Computed values

When zinc blende AlN with Be on 18.8% of the cation sites and compensating vacancies on 6.25% of the N sites (stress-free, one quasi-random Al39Be9N45 cell) is calculated with r2SCAN+rVV10, the mean atomic charge of Al from Bader analysis is 2.48 e, the mean atomic charge of Be from Bader analysis is 1.72 e and the mean atomic charge of N from Bader analysis is -2.49 e.